Calculated properties

DFT (r2SCAN) run on hexagonal Sc₃Pt (space group P6₃/mmc), (101̄1) surface (remark: perhaps lowered by a distortion) finished: surface energy per unit area = 1.28 J m-2
DFT (r2SCAN) run on orthorhombic Tm₃Pd₃Ga₈ (space group Immm), (112) surface finished: surface energy per unit area = 1.36 J m-2
DFT (r2SCAN) run on hexagonal Zr₅As₃O (space group P6₃/mcm), (112̄2) surface finished: surface energy per unit area = 1.24 J m-2
DFT (r2SCAN) run on monoclinic Zr₃Pt₂CuIn₂Sb (space group Cm), (201) surface (remark: may be polar) finished: surface energy per unit area = 1.61 J m-2
DFT (r2SCAN) run on orthorhombic Ta₃W (space group Immm), (011) surface finished: surface energy per unit area = 3.03 J m-2
r2SCAN+rVV10 run on orthorhombic Ac₂PtN₃ (space group Immm), (001) surface finished: surface energy per unit area = 1.45 J m-2
DFT (r2SCAN) run on Ti3Mo2Tc2 (space group I4/mmm), (105) surface finished: surface energy per unit area = 2.75 J m-2
DFT (r2SCAN) run on hexagonal molybdenum ditelluride (space group P6̄2c), (0001) surface finished: surface energy per unit area = 0.03 J m-2
DFT (r2SCAN) run on cubic Hf₂SiN₄ (space group Fd3̄m), (311) surface finished: surface energy per unit area = 1.51 J m-2
DFT (r2SCAN) run on Zn7Ge(SH)12F4 (space group C2), (100) surface finished: surface energy per unit area = 0.21 J m-2
DFT (r2SCAN) run on monoclinic SrYCu₄ (space group C2/m), (001) surface finished: surface energy per unit area = 0.48 J m-2
r2SCAN+rVV10 run on monoclinic InSn₂Se₂Br (space group P2₁/m), (201) surface finished: surface energy per unit area = 0.31 J m-2
DFT (r2SCAN) run on orthorhombic LiIrPd₃Zn₃ (space group Cmme), (111) surface finished: surface energy per unit area = 1.56 J m-2
r2SCAN+rVV10 run on hexagonal LiSr₄SbS₃ (space group P6₃/mmc), (112̄2) surface finished: surface energy per unit area = 0.90 J m-2
DFT (r2SCAN) run on trigonal Ti₂Al₂N (space group P3̄m1), (011̄3) surface finished: surface energy per unit area = 1.35 J m-2
DFT (r2SCAN) run on tetragonal BaLaHf₂N₄ (space group P4mm), (001) surface finished: surface energy per unit area = 0.59 J m-2